Simulation summary

1. Sb substituting for Si at the coincidence interface of tetragonal MoSi2(110) with O-terminated α-quartz SiO2(0001), one solute atom per 1.59 nm², matched at 9:7 surface cells, rotated by 19°, SiO2 strained by 4.4% and 4%: PBEsol (remark: not checked against measurements; an idealized interface, with no sites tried inside the SiO2; the partner has distorted) impurity segregation energy at the most favourable site with respect to a substitutional lattice site in bulk MoSi2 (negative = exothermic) -1.73 eV
2. antipolar orthorhombic Pbca HfO2 with cation fractions of 6.25% magnesium and 12.5% tantalum, stress-free, one quasi-random Hf26Ta4Mg2O64 cell: PBEsol (remark: not checked against measurements) smallest of the three pseudocubic lattice parameters 4.969 angstrom, middle pseudocubic lattice parameter 5.030 angstrom, largest pseudocubic lattice parameter 5.197 angstrom
3. zinc-blende GaP (F-43m), O on P's site next to S on P's site, charge +1, spin 1/2, about Cs symmetry, nucleus: S with 4 Ga at 2.42 to 2.46 Å, part of the defect, 2.46 Å from the atom with the most spin: DD-PBE0 on HSE06 geometries (remark: this charge is never the stable one) ³³S nuclear quadrupole coupling constant 2.02 MHz, atomic spin population (Voronoi partitioning) 0.057 electrons
4. non-crystalline In–Ga–Zn oxide with [In]:[Ga]:[Zn] = 1:3:6, O atom (neighbours Zn at 1.92 Å (which has 4 O), Zn at 1.92 Å (4 O), Zn at 1.96 Å (4 O), In at 2.15 Å (6 O); 2.64 Å from the defect) at an O vacancy (charge +2; the missing O was bonded to 1 Ga and 2 Zn; nearest metals Zn at 2.3 Å, Zn at 2.4 Å, Ga at 2.5 Å, Zn at 2.9 Å and Ga at 3.0 Å), 1 eV broadening, energy scale calibrated to ZnO's measured peak: r²SCAN with half a core hole (remark: not checked against measurements; a learned potential made the glass) oxygen K-edge photoabsorption cross section at peak 1 of 3 0.61 Mb, σ_peak (O K-edge, 2nd of 3 peaks) 1.04 Mb, absolute height of the 3rd of 3 oxygen K-edge absorption peaks 1.13 Mb
5. zinc blende AlP (F-43m), interstitial boron (B_i), charge +1: r²SCAN + T-matrix (remark: not checked against measurements; the defect's scattering is probably a little low; a charged defect's resonance can depend on the cell's size) frequency of the lowest phonon-scattering resonance, sharp or broad, determined from scattering phase shifts 2.9 THz
6. elementary step CNH* → NH* + C* on Ni2Al3(10-11) with Al termination: optB88-vdW//rev-vdW-DF2 (remark: the same calculation in rev-vdW-DF2 missed its lab check) transition-state energy relative to the adsorbed reactant 0.94 eV
7. HF attack on cluster-modeled low-k organosilicate (Si(OH)3-CH3) in water with Si-C bond rupture, 4 further explicit waters, etchant at 1 mol/L, associative path: ωB97M-V/C-PCM//B3LYP-D4 (remark: this method missed its lab check) activation free energy at 25 °C (largest rise from the reactants or any earlier minimum) 172.3 kJ mol⁻¹, base-10 logarithm of the per-bond Eyring rate in s⁻¹ at 25 °C and an etchant concentration of 1 mol L⁻¹ -17.4
8. bare Rh(111) surface, intact adsorbed Pt(MeCp)Me3, coverage 1.01 per nm²: r²SCAN on r²SCAN+rVV10 geometries (remark: partly dissociated, with a bond stretched by over 18%) work function with the adsorbate present 4.22 eV
9. monoclinic HfO2, indium atom occupying a hafnium lattice site adjacent to interstitial hydrogen (In_Hf–H_i), charge +1, spin 1/2, about C1 symmetry, nucleus: O with 3 Hf at 2.17 to 2.27 Å and 1 In at 2.19 Å, 2.61 Å from the atom with the most spin: HSE06 ¹⁷O isotropic hyperfine coupling constant -1.88 MHz, anisotropic part b of the ¹⁷O hyperfine interaction (A∥ = a_iso + 2b) -4.22 MHz, ¹⁷O NQCC -1.34 MHz, electric field gradient asymmetry parameter 0.06, atomic spin population (Voronoi partitioning) 0.022 electrons, site-projected net spin of p character (PAW sphere) 0.021 electrons
10. aqueous cleavage of the Si-H bond of Si-H on the dimer of a nine-atom cage cut from Si(100) and capped with H (a cluster model of silicon) by acid hydrolysis with H3O⁺, 3 further explicit waters, etchant at 1 mol/L, direct path with no adduct: ωB97M-V/C-PCM//B3LYP-D4 (remark: this method missed its lab check; probably too high, as the hydronium must stay beside the bond) ΔG_RC relative to isolated reactants (T = 25 °C) 42.9 kJ mol⁻¹, Gibbs energy of the activated complex minus that of the isolated reactants at 25 °C (Si–O formation and Si–H rupture with transfer of hydrogen) 185.1 kJ mol⁻¹, Gibbs energy ΔG of the post-reactive complex relative to the reactants at infinite separation (25 °C) 3.4 kJ mol⁻¹
11. hydroxylated wurtzite ZnO(0001) surface with 5.6 OH per nm² in bridge sites, F atom (bonded to Mo; accepting an H bond from O; one of 5 alike) of intact adsorbed MoF6, coverage 0.92 per nm²: PBEsol ΔSCF on r²SCAN+rVV10 geometries (remark: its lab check passed, but had no case like this; the slab has an unscreened polarization field; partly dissociated, with a bond stretched by over 18%; the slab's own field lowers the top's lines by roughly 0.2 eV against the substrate's; a bond of the surface opens) F 1s binding energy (referenced to the vacuum level of the adsorbate-free surface, calibrated to one measured line) 687.70 eV
12. InAs (F-43m), in tension along [221], other stresses relaxed: r2SCAN smallest indium–arsenic separation at maximum stress between atoms that were neighbours at zero strain 2.64 angstrom, largest separation of initially neighbouring indium and arsenic atoms at the highest stress reached 2.99 angstrom
13. amorphous Ga-Zn oxide (Ga:Zn = 1:5), Zn atom (bonded to 3 O; to 4 O without the defect; 1.53 Å from the defect) at an O vacancy (charge 0; the missing O was bonded to 1 Ga and 2 Zn; nearest metals Ga at 1.5 Å, Zn at 1.5 Å, Zn at 2.2 Å, Zn at 3.2 Å and Zn at 3.6 Å): r2SCAN (remark: not checked against measurements; a learned potential made the glass; with the core hole its sign may differ) initial-state Zn 1s core-level shift (CLS) from the mean Zn binding energy in the defect-free film 0.45 eV, initial-state Zn 1s core-level shift (CLS) from the same atom's binding energy in the pristine structure 0.90 eV
14. pristine Mo(110), gain peak (mostly the antisymmetric C-H stretch of CH3 bonded to N) in the infrared difference spectrum (after less before, reacting groups only, field normal to the surface, 20 cm-1 line width) of the step NMe2* → MeN=CH2* + H* (earlier: NMe2 is adsorbed alone), 1.1 nm² cell: r²SCAN+rVV10 (remark: such values missed their lab check in r2SCAN+rVV10; the product may have lower forms) harmonic normal-mode frequency 3073 cm^-1
15. CH3C(CH3)O* → CH3C(CH2)O* + H* on W(110): harmonic transition-state theory on optB88-vdW//rev-vdW-DF2 (remark: the same calculation in rev-vdW-DF2 missed its lab check on barriers) log10 of the rate constant of the forward reaction in s⁻¹ at 200 °C 8.0, log10 of the rate constant of the forward reaction in s⁻¹ at 300 °C 8.8, log10 of the rate constant of the forward reaction in s⁻¹ at 400 °C 9.5, base-10 logarithm of the per-site reverse rate constant in s⁻¹ at 300 °C and unit coverages 3.1, log10 of the reactive sticking probability at 300 °C 0.0
16. gas-phase dissociative electron attachment e⁻ + GaBr3(NCMe) → GaBr2(NCMe)⁻ (as loosely held pieces) + Br, NCMe: acetonitrile: CCSD(T)//ωB97X-D3(BJ) (remark: not checked against measurements) thermochemical reaction threshold ΔE(0 K) 0.68 eV